DFT results

Calculations on interstitial H in a-InGaZnO<sub>4</sub> cooled at a rate of 270 K ps⁻¹ (-1 charge, hydroxyl H on an O linked to Zn at 1.99 Å and In at 2.17, 2.45 Å, next O at 1.55 Å from H) with DFT-r2SCAN (remark: a learned potential made the glass; this method's wavenumbers just missed their lab check) yield a harmonic O-H stretch wavenumber of 2863 cm-1, a O-H bond length of 1.006 Å and a Bader charge of H of 0.63 e.